[r2SCAN+rVV10] rhombohedral potassium yttrium thorium telluride K3Y3ThTe8 [R-3m, No. 166]: calculated band gap = 1.60 eV
[r2SCAN+U] LiCa2Mn2Si5O14(OH) [P-1]: electrons per atom (filled shells, O 2p) = 5.2, band centre from the valence band top (filled shells, O 2p) = -4.22 eV
[r²SCAN] Y2Ni3PdGa4 [P-4m2]: bulk modulus = 122 GPa
[r2SCAN+U] monoclinic Co2O5P [C2/c, No. 15]: nearest neighbours (P–O) = 1.53 Å, nearest neighbours (Co–O) = 1.92 Å
[r²SCAN] hexagonal Cs2BO3 [P63/mmc, No. 194]: hole mass (in the ab plane) = 7.0 m_e, hole mass (along c) = 22 m_e
[r²SCAN] orthorhombic Sr3Au3Zn2 intermetallic [Cmcm, No. 63]: resistivity times mean free path along worst axis = 31.9 ×10⁻¹⁶ Ω m²
[r2SCAN+rVV10] monoclinic C13H19NO4S [P21, No. 4]: hole mass (along b) = 6.0 m_e, hole mass (along a) = 30 m_e
[r²SCAN] clinohedrite (CaZnSiO4·H2O): mean Bader basin volume (Ca) = 11.8 Å³, mean Bader basin volume (Zn) = 11.1 Å³, mean Bader basin volume (H) = 1.5 Å³, mean Bader basin volume (Si) = 2.8 Å³, mean Bader basin volume (O) = 15.6 Å³